Calculations on Bi substituting for Se (site 3 of 6) in NbWMoSe6 (Cm) (1 in 18) with r2SCAN+D3(BJ) yield a ΔE_sub of 2.28 eV.
With HSE, we obtain for Sn substituting for In in InTe (Fm-3m) (1 in 16) a ΔE_sub of 0.29 eV.
Calculations on a Ge substitutional on Si (GeSi) in indium disilicate (Fd-3m) (sublattice concentration 1/8) with r2SCAN+D3(BJ)-ATM yield a ΔE_sub of 3.11 eV.
With rVV10, we obtain for a Sb substitutional on Pt (SbPt) (site 1 of 2) in TiPt3S8 (P-3m1) (sublattice concentration 1/12) a ΔE_sub of 0.95 eV.
Calculations on S substituting for P (site 2 of 3) in In4Al2P3As3 (Pmm2) (1 in 6) with r²SCAN yield a ΔE_sub of 0.44 eV.
Calculations on a La substitutional on Y (LaY) in Y2PdGa (Fm-3m) (sublattice concentration 1/16) with r2SCAN+SOC yield a ΔE_sub of 0.38 eV.
With AM05, we obtain for a H substitutional on O (HO) (next to 2 Zr) in PZT 50/50 (Cm) (sublattice concentration 1/18) (remark: doubtful: it includes the strain energy of another functional's geometry) a ΔE_sub of 4.74 eV.
Calculations on a Nb substitutional on Zr (NbZr) in MgZrNi2Bi2 (Fdd2) (sublattice concentration 1/4) with r2SCAN+rVV10 yield a ΔE_sub of 1.81 eV.
Calculations on an Ir substitutional on Cu (IrCu) in chalcopyrite copper indium sulfide (I-42d) (sublattice concentration 1/8) with r²SCAN yield a ΔE_sub of 2.91 eV.
With vdW-DF2, we obtain for Sb substituting for Zn (site 1 of 5) in MgZn5SSe5 (Cm) (1 in 15) (remark: doubtful: it includes the strain energy of another functional's geometry) a ΔE_sub of 2.83 eV.
Calculations on a Ni substitutional on Ga (NiGa) in InGa2AlSb4 (P-42m) (sublattice concentration 1/8) with r2SCAN+rVV10 yield a ΔE_sub of 1.58 eV.
With MACE-MPA-0 (machine-learned potential), we obtain for a Ta substitutional on Sc (TaSc) (site 3 of 3) in Sc5ZrRu6 (C2/m) (sublattice concentration 1/10) a ΔE_sub of -0.76 eV.
With r2SCAN+D3(BJ), we obtain for a Zr substitutional on Hf (ZrHf) (site 2 of 2) in Hf2Pt2S3Se5 (P3m1) (sublattice concentration 1/8) a ΔE_sub of -0.03 eV.
With r2SCAN+rVV10, we obtain for an As substitutional on Cu (AsCu) in auricupride (AuCu3) (sublattice concentration 1/24) a ΔE_sub of 0.75 eV.
Calculations on Bi substituting for V in ZnV2O4 (I41/amd) (1 in 8) with HSE (remark: doubtful: it includes the strain energy of another functional's geometry) yield a ΔE_sub of 6.92 eV.
With SevenNet-l3i5 (machine-learned potential), we obtain for As substituting for N (site 1 of 5) in Ga7AlN5P3 (Pm) (1 in 10) a ΔE_sub of 1.01 eV.
With optB86b-vdW, we obtain for Rh substituting for W in wolframite-type MgWO4 (P2/c) (1 in 8) (remark: doubtful: it includes the strain energy of another functional's geometry) a ΔE_sub of 7.85 eV.
With r²SCAN, we obtain for a Ga substitutional on Si (GaSi) in Ba3Ge2Si2 (Immm) (sublattice concentration 1/10) (remark: doubtful: the cells may differ in a second way, such as a distortion that only some of them made, so their differences needn't come from the stated change) a ΔE_sub of -0.45 eV.
Calculations on a Li substitutional on Mg (LiMg) in MgNi2In (P4/mmm) (sublattice concentration 1/8) with optB88-vdW (remark: doubtful: it includes the strain energy of another functional's geometry) yield a ΔE_sub of 0.32 eV.
With GGA-PBEsol, we obtain for a Tl substitutional on In (TlIn) in InBiTe2 (R3m) (sublattice concentration 1/7) a ΔE_sub of -0.24 eV.
With r²SCAN, we obtain for a Br substitutional on Se (BrSe) in Cs2Pt3Se4 (Fmmm) (sublattice concentration 1/16) a ΔE_sub of 1.21 eV.
With GGA-PBEsol, we obtain for a Br substitutional on O (BrO) (site 1 of 3) in a sheet of arsenic dioxide (sublattice concentration 1/16) a ΔE_sub of 1.00 eV.
With LDA, we obtain for a substitutional vanadium dopant in silicon-III (sublattice concentration 1/64) (remark: doubtful: it includes the strain energy of another functional's geometry) a ΔE_sub of 1.64 eV.
With r2SCAN+D3(BJ)-ATM, we obtain for a Mg substitutional on vanadium (Mg_V) in tetragonal VIr (sublattice concentration 1/16) a ΔE_sub of 0.69 eV.
With MACE-MPA-0 (machine-learned potential), we obtain for Au substituting for Ni in Pd2Ni2GeSi (P4mm) (1 in 8) a ΔE_sub of 1.39 eV.
With rev-vdW-DF2, we obtain for Y substituting for La in LaInOSe2 (Aem2) (1 in 8) (remark: doubtful: it includes the strain energy of another functional's geometry) a ΔE_sub of 0.08 eV.
Calculations on a Cd substitutional on Ga (CdGa) (site 5 of 7) in ordered Ga0.875Al0.125Sb (Cm) (sublattice concentration 1/21) with PBEsol+D3 (remark: doubtful: it includes the strain energy of another functional's geometry) yield a ΔE_sub of 0.68 eV.
With GGA-PBEsol, we obtain for a Si substitutional on In (SiIn) in indium niobate (P2/c) (sublattice concentration 1/4) a ΔE_sub of -0.45 eV.
With r2SCAN+D3(BJ), we obtain for an In substitutional on Ge (InGe) in α-cristobalite germanium dioxide (sublattice concentration 1/8) a ΔE_sub of 3.42 eV.
With r²SCAN, we obtain for a Tl substitutional on Al (TlAl) (site 3 of 3) in InGaAl3Sb5 (P1) (sublattice concentration 1/9) a ΔE_sub of 0.79 eV.
With GGA-PBEsol, we obtain for Ge substituting for P (site 2 of 2) in In5P3As2 (C2/m) (1 in 9) a ΔE_sub of 0.60 eV.
Calculations on a Zr substitutional on Ti (ZrTi) in TiClI2 (Ama2) (sublattice concentration 1/8) with rVV10 (remark: doubtful) yield a ΔE_sub of -0.66 eV.